Calculated properties

Si on In's site near the interface of amorphous HfO2 on amorphous In3GaZn2O8, 0.4 Å into the amorphous In3GaZn2O8 from interface 2, at a site bonded to 6 O by HISS (remark: one site in one model; shallow levels aren't counted; includes a wider rearrangement of the stack) -> q for E_VBM ≤ EF ≤ E_CBM in a-In₃GaZn₂O₈ 1 e